Simulation summary

HSE06 run on MgLaYAl (F-43m, no. 216), (110)-oriented surface, thickness t = 10.6 Å finished: calculated VBM–CBM gap = 0.0 eV
HSE12 run on Mg2Zn2S3Te (Cm, no. 8), (010)-oriented surface, thickness t = 4.0 Å finished: calculated VBM–CBM gap = 4.4 eV
HSE06 run on In2Al2P3As (P3m1, no. 156), (11-20)-oriented surface, thickness t = 8.1 Å finished: calculated VBM–CBM gap = 2.5 eV
HISS run on Ba4Zn2In (R-3m, no. 166), (0001)-oriented surface, thickness t = 9.3 Å finished: calculated VBM–CBM gap = 0.0 eV